Computed values

With HSE06 ΔSCF on r²SCAN+rVV10 geometries, we obtain for a C atom (in C6H17HfN2Se; bonded to 3 H and C; one of 2 alike) of the adsorbed product of the step O-Hf(NEtMe)3* + H2Se → O-Hf(NEtMe)2(SeH)* + HNEtMe (earlier: Hf(NEtMe)4 binds at O-H and loses NEtMe as HNEtMe) on α-cristobalite SiO2(101) with 4.9 Q³ silanols/nm² (0.61 nm⁻² coverage) (remark: not checked against measurements; the product may have lower forms) a C 1s binding energy shift relative to C bonded to 3 H and one C in gas-phase Hf(NEtMe)4 of -0.43 eV.